[PBEsol+D3(BJ)] C₆H₂B₂Cl₂S₄ in P1̄, under 2 GPa: theoretical band gap = 2.72 eV
[AM05] LaMg₅ in F4̄3m: theoretical band gap = 0.00 eV
[LDA] MgPbSn₂Te₄ in Cmmm: theoretical band gap = 0.00 eV
[PBEsol] CGaRe₂ in P6₃/mmc, under 2.5 GPa: theoretical band gap = 0.00 eV
[DD-r2SCANH] Hf₂O₈TiZr in C2/m, ε_biax = +0.5% in the (001) plane: theoretical band gap = 4.59 eV
[LDA] Ga₂Se₆Zn₃ in R3: theoretical band gap = 1.07 eV
[HSE06] CoGd₆Te₂ in P6̄2m, uniaxial [0001] strain of -1% (remark: doubtful): theoretical band gap = 0.00 eV
[HSE06] BeCdHg4Zn2Te8 in Cm: theoretical band gap = 0.78 eV
[r2SCAN+rVV10] Cr₆InSi in Pm3̄, ε_biax = +1% in the (001) plane: theoretical band gap = 0.00 eV
[HSE06] AsGaO₂S in P4mm: theoretical band gap = 1.75 eV
[HSE06] HfMnIr2 in Fm-3m: theoretical band gap = 0.00 eV
[r2SCAN] Lu₂S₇Si₂ in C2/m: theoretical band gap = 1.94 eV
[MS-PBEl] AsCa in Fm3̄m: theoretical band gap = 0.00 eV
[PBEsol] CdCu₂GeTe₄ in I4̄2m, shear strain of +4.5% between the [110] and [001] directions: theoretical band gap = 0.00 eV
[OFR2] Ag₂K₂S₄Ti in C2: theoretical band gap = 0.00 eV
[SG4] NiPtCuAl3 in Pmm2, at 7.5 GPa: theoretical band gap = 0.00 eV
[r2SCAN] BaGeO₈S₂ in R3̄m: theoretical band gap = 4.27 eV
[HSE06] CdHgZn3S5 in R3m: theoretical band gap = 1.78 eV
[HSE06] ReTa₂ in I4/mmm, constrained to the Ta₂Cr lattice: theoretical band gap = 0.00 eV
[HSE06+D3] Cl₆PbSr in R3̄m, constrained to the SrPtCl₆ lattice (remark: doubtful: it relaxed to a cell whose proportions differ from the given one's by over 8%): theoretical band gap = 1.61 eV
[vdW-DF2] C18H12IN3O3 in P-1: theoretical band gap = 1.98 eV
[RS-DDH] ilmenite LiNbO₃: theoretical band gap = 6.18 eV [expt.: LiNbO3 (R3c): optical gap 3.8 eV (single crystal, onset of fundamental absorption, approximate)]
[HSE06] Fe₂Pb₃Rh₈SnZn₂ in I4/mmm: theoretical band gap = 0.00 eV
[PBEsol] FeLiS₂ in I4₁/amd: theoretical band gap = 0.00 eV